Simulation summary

Br<sub>4</sub>Li<sub>2</sub>Mg (space group No. 121) by r²SCAN+rVV10 -> magnetic moment per atom 0.00 μB/atom
stibivanite (O<sub>5</sub>Sb<sub>2</sub>V) (space group No. 15) by r²SCAN -> magnetic moment per atom 0.00 μB/atom
CsAgNd2Te4 (space group Cmcm) by GGA-PBE (remark: 4f moments left out) -> magnetic moment per atom 0.00 μB/atom
Sr4ZrRu3O12 (space group P21/c) by r²SCAN -> magnetic moment per atom 0.30 μB/atom
O<sub>6</sub>Ra<sub>2</sub>TaTi (space group No. 225) by r²SCAN -> magnetic moment per atom 0.10 μB/atom
CuMgGaO4 (space group Imma) by r²SCAN -> magnetic moment per atom 0.00 μB/atom
VP2O7 (space group P21/m) by GGA-PBE -> magnetic moment per atom 0.10 μB/atom
CaCrF<sub>5</sub>Rb (space group No. 47) by r²SCAN+U+rVV10 -> magnetic moment per atom 0.00 μB/atom
Br<sub>6</sub>TeZr<sub>2</sub> (space group No. 12) by r²SCAN -> magnetic moment per atom 0.00 μB/atom
Cl<sub>6</sub>Cs<sub>2</sub>RbV (space group No. 225) by r²SCAN+U -> magnetic moment per atom 0.20 μB/atom
FMnPSr (space group No. 129) by r²SCAN -> magnetic moment per atom 0.00 μB/atom
AgAu<sub>2</sub>Zn (space group No. 59) by r²SCAN -> magnetic moment per atom 0.00 μB/atom
orthorhombic NbO<sub>3</sub>Sr by r²SCAN -> magnetic moment per atom 0.00 μB/atom
Bi2O3 (space group Cm) by optB86b-vdW -> magnetic moment per atom 0.00 μB/atom
LuZrRhZn (space group P4/nmm) by r²SCAN -> magnetic moment per atom 0.00 μB/atom
GaSiTe (space group R-3m) by r²SCAN+D4 -> magnetic moment per atom 0.00 μB/atom